Calculated properties

## Zr6FeBi2 (P-62m, no. 189)
DFT-r2SCAN results
ρ: 8.44 g cm⁻³
energy above the convex hull of competing phases: -18 meV per atom
E_coh per atom: 5.16 eV atom⁻¹
total DOS at the Fermi energy: 0.63 per eV per atom

## La3Mo4O16F (P-1, no. 2)
DFT-HSE06 results
calculated Eg^dir: 5.23 eV
ρ: 4.77 g cm⁻³
energy above the convex hull of competing phases: 21 meV per atom

## Bi28Mo2O47 (P1)
r2SCAN+U results
volume: 17.3 Å^3/atom

## AgCuCdSiTe4 (I-4, no. 82)
DFT-r2SCAN results
ρ: 5.75 g cm⁻³
energy above the convex hull of competing phases: 10 meV per atom
E_coh per atom: 2.92 eV atom⁻¹

## Sc12Al11AsN24 (Pm, no. 6), start: r²SCAN
GW (G0W0 from r2SCAN) results
calculated band gap: 2.95 eV

## ThGe3 (Pm-3m, no. 221), (111) surface plane
PET-MAD, on structures that it relaxed and DFT didn't results
remark: on (111), next to Ge and Th
activation energy for dissociative chemisorption of H2(g) (ML potential energies and geometries): 0.44 eV
energy barrier for H2(ads) dissociation from a machine learning force field (MLFF), with structures optimised by the same model: 0.79 eV
energy of the H2 dissociation transition state, optimised and evaluated with a machine-learned interatomic potential: 0.44 eV
MLIP energy of adjacent coadsorbed H2 fragments (MLIP-relaxed structures): 0.20 eV

## ReAlGe (I4mm)
DFT-HSE06 results
calculated Eg^dir: 1.12 eV

## LaHSiO3 (P-62c, no. 190)
DD-r2SCANH with spin-orbit coupling results
calculated band gap: 7.13 eV

## Ba2BiInS5 (Cmc21, no. 36), (110) surface plane
DFT-r2SCAN results
specific surface energy: 0.59 J/m^2

## GdPdBi (F-43m)
DFT-r2SCAN results
highest magnetic moment on any atom: 7.07 μ_B
Js: 0.00 T
ferromagnetic stabilization energy relative to the lowest competing magnetic order: -9 meV per magnetic atom

## MgBe2P2 (P-3m1, no. 164), (0001) surface plane
the study of adsorption in HSE06 (starting from r2SCAN's structures) results
HSE06-calculated oxygen adsorption energy ΔE_O: 0.71 eV
HSE06-calculated sulfur adsorption energy ΔE_S: 0.08 eV
ΔΔE_ads(O − S) from HSE06 hybrid DFT: 0.63 eV

## Pt3Bi4Te2 (C2/m, no. 12)
r2SCAN+D4 results
bulk modulus: 49 GPa

## W2Al (P-3m1, no. 164)
DFT-r2SCAN results
bulk modulus: 244 GPa

## CaY2Ga6 (P6/mmm, no. 191)
DFT-r2SCAN results
ρ: 5.49 g cm⁻³
energy above the convex hull of competing phases: 16 meV per atom
E_coh per atom: 3.74 eV atom⁻¹
total DOS at the Fermi energy: 0.37 per eV per atom

## MgPd2Sb (Fm-3m, no. 225)
r2SCAN+rVV10 results
magnetization M: 0.00 μ_B/atom

## In31WTe16S32 (Cm, no. 8), (001) surface plane
r2SCAN+rVV10 results
remark: may be polar
specific surface energy: 0.47 J/m^2